Ba-Sn compound Ba3Sn5 [Cmcm, No. 63], (111) face, Ba-terminated, with Ba and Sn beneath by r²SCAN → work function 2.39 eV
MnCu7 [Fm-3m], (110) surface, ending in half a plane of Cu over MnCu3 by r²SCAN → tensile surface stress averaged over directions 1.7 N/m
LuV2O6 (lutetium vanadium oxide) [P-1, No. 2], (001) face, O-terminated, with O and V beneath by r²SCAN+U → calculated gap at face 1.10 eV
L21 Co2TiGa(110), Co2TiGa-terminated, with Co2TiGa beneath by r²SCAN → tensile surface stress averaged over directions 2.2 N/m